[PBE] KBBF (KBe2BO3F2), substitutional Si on the B site (Si_B), 1-in-4 replacement: energy of substitution = 2.3 eV
[PBE] CuAl2-type Zr2Ni, (1 0 1)-oriented surface, t_film = 4.1 Å: surface energy σ = 1.7 J/m²
[PBEsol] trigonal ordered ZnS0.5Se0.5 (space group P3m1, trigonal), (11-20)-oriented surface, t_film = 5.8 Å: ionization potential = 6.1 eV
[PBE] rhombohedral Y4Ti3SnO14 (space group R-3m, rhombohedral): cell volume per atom = 12 Å^3/atom
[PBEsol] monoclinic ordered Sc0.5In0.5N (space group C2/m, monoclinic): lowest zone-center optical phonon frequency (negative if imaginary) = 124.3 cm^-1
[PBE] HfRh3 (space group Pm-3m), Ti substituting for Hf, 1 in 8: energy of substitution = 0.6 eV
[PBE] AlSb (aluminium antimonide), (1 1 0)-oriented surface, t_film = 10.9 Å (remark: doubtful: it includes the strain energy of another functional's geometry): surface energy σ = 0.5 J/m²
[PBE] WMoN2 (space group P3m1), neutral W vacancy, 36-atom cell: electronic density of states near the Fermi level (within about 0.4 eV) = 0.612 states/eV per atom
[LDA] trigonal ordered ZrS1.5Te0.5 (space group P3m1, trigonal): electronic density of states near the Fermi level (within about 0.4 eV) = 0.521 states/eV per atom
[PBEsol] In2GaAs2Sb (space group P3m1), (11-20) surface, 6.5 Å film: ionization potential = 4.9 eV
[r2SCAN] orthorhombic ordered Sn0.5Ge0.5O2 (space group Cmmm, orthorhombic): calculated widest gap in the density of states around EF = 1.644 eV, calculated gap between the highest occupied and lowest unoccupied levels = 1.644 eV
[PBE] orthorhombic BiVN2F2 (space group Cmmm, orthorhombic), (0 1 0)-oriented surface, t_film = 11.3 Å: WF = 4.9 eV